- LiNb5O8 [P21/c]: r2SCAN calculated density 5.31 g/cc, energy above the convex hull of competing phases 124 meV atom⁻¹, cohesive energy of the solid 6.50 eV atom⁻¹
- orthorhombic Zn3OH2(OH)2 [Imm2]: r2SCAN compression modulus 43 GPa
- CaTh(AsO4)(PO4) [I-4m2]: HSE06 theoretical bandgap 6.36 eV
- orthorhombic Ca4AlSi3 [Imm2]: r2SCAN mean atomic volume 24.9 Å³ per atom